Crystal & Symmetry & Method & Mean atomic volume [A^3/atom] \\
\hline
MgNiPt2B & P-62m & DFT-r2SCAN & 13.1 \\